Computed values

According to RPBE on rescaled rev-vdW-DF2 geometries, Mn substituting for one Al atom at a depth of 4.7 Å in Al(111) (remark: the same calculation in rev-vdW-DF2 missed its lab check on pure metals) has an E$_{f}$(Mn_Al) referenced to a free Mn atom and solid Al of -3.69 eV. At the rev-vdW-DF2 level, Mo substituting for one Cu atom at a depth of 3.6 Å in Cu(100) (remark: this method missed its lab check on pure metals) shows a substitution energy of Mo for Cu relative to bulk Mo and bulk Cu of 1.81 eV and an impurity segregation energy, E(this site) − E(same site type 5.4 Å deep) of 0.11 eV. According to BEEF-vdW on rescaled rev-vdW-DF2 geometries, Ru substituting for one W atom at a depth of 4.6 Å in W(100) (remark: the same calculation in rev-vdW-DF2 missed its lab check on pure metals) has a substitution energy of Ru for W relative to bulk Ru and bulk W of 0.57 eV. According to rev-vdW-DF2, Si in place of one Al atom 4.4 Å below the Al/Ir-terminated IrAl(110) surface (remark: this method missed its lab check on pure metals) has a substitution energy of Si for Al relative to bulk Si and bulk Al of 0.98 eV.